Computed values

We ran r2SCAN on a neutral H-site vacancy in CaMnAsH [P4/nmm] (32-atom cell, from the pure elements) and found that its formation energy is 0.64 eV.

We ran SCAN+rVV10 on a neutral Al-on-Sb antisite (site 2 of 4) in In2AlAsSb2 [P3m1] (36-atom cell, from the pure elements) (remark: doubtful: it includes the strain energy of another functional's geometry) and found that its formation energy is 1.49 eV.

We ran r2SCAN+rVV10 on a neutral Sc-on-La antisite in LaScNi4 [F-43m] (24-atom cell, from the pure elements) and found that its formation energy is -0.94 eV.

When a neutral Y-site vacancy in YTa2N4 [Cmcm] (42-atom cell, from the pure elements) is calculated with MACE-MPA-0 (machine-learned potential), the formation energy is 3.82 eV.

We ran MACE-MPA-0 (machine-learned potential) on a neutral Zr-on-Sn antisite in Zr6MnSn2 [P-62m] (27-atom cell, from the pure elements) (remark: doubtful: it relaxed to a cell whose proportions differ from the given one's by over 8%) and found that its formation energy is 2.32 eV.

We ran r2SCAN on a neutral As-on-Ti antisite in a sheet of Ti2SiAsTe2 (24-atom cell, from the pure elements) and found that its formation energy is 3.80 eV.

When a neutral Ti-on-Mo antisite (site 1 of 3) in Zr2TiMo3N6 [P312] (36-atom cell, from the pure elements) is calculated with PET-OMat-S (machine-learned potential), the formation energy is -2.17 eV.

We ran PBEsol on a neutral C-site vacancy in Ti2CGe [R-3m] (28-atom cell, from the pure elements) and found that its formation energy is 2.95 eV.